DFT results

Formula; Symmetry; Theory; Remark; Hole effective mass (harmonic mean over directions) [m_0]
CdAgCl3; P-31m, no. 162; r²SCAN-L; doubtful; 1.521
MgCdHg2Se4; Pm; r2SCAN; -; 0.211
Li4SrAs2; R-3m, no. 166; BEEF-vdW; -; 0.362
Sr3NF3; P21/m; PBEsol+D3; doubtful; 4.610
CaPbTe2; R-3m, no. 166; MS1; -; 0.295
PBiO5; C2/c, no. 15; r2SCAN; -; 2.315
HfZrTaNb5S12; P1, no. 1; LDA; doubtful; 4.972
RbRhTe2; R-3m; TM; doubtful; 0.604